DFT results

At the r²SCAN level, an O atom (bonded to 1 In, 1 Ga and 2 Zn; 3.50 Å from the defect) at interstitial H (charge +1; as a hydroxyl; nearest metals In at 2.4 Å, In at 2.6 Å, Zn at 2.8 Å, Zn at 2.8 Å and Ga at 2.8 Å) in amorphous InGaZnO<sub>4</sub> quenched at 270 K/ps (remark: not checked against measurements; a learned potential made the glass; without the cell's charged background, about 0.2 eV higher per unit of positive charge; with the core hole its sign may differ) shows an initial-state chemical shift of the O 1s binding energy from its mean in the defect-free film of 1.03 eV and an O 1s binding energy shift in the initial-state approximation, relative to the same atom without the defect of 0.20 eV.